Within PBEsol, BaIrTe in P-6m2 is found to have an average volume per atom of 27.8 Å3/atom.

RaHfO3 in Pm-3m was studied in PET-MAD-S 1.6 (machine-learned potential), where its average volume per atom equals 15.3 Å3/atom.

SrIrO6I in P312 was studied in BLYP, where its average volume per atom equals 16.1 Å3/atom.

Within HSE06, Ti2CP in P63/mmc is found to have an average volume per atom of 12.4 Å3/atom.

TaIrNiAl in R3m was studied in N12, where its average volume per atom equals 14.0 Å3/atom.

Ga3AlN3Sb in R3m was studied in PET-OMat-S (machine-learned potential), where its average volume per atom equals 15.2 Å3/atom.

Within PET-OMat-S (machine-learned potential), Au2ZnIn2Se4S in Cm is found to have an average volume per atom of 26.8 Å3/atom.

Within MACE-MPA-0 (machine-learned potential), Ti3Fe3Ir3InGa2 in Imm2 is found to have an average volume per atom of 14.2 Å3/atom.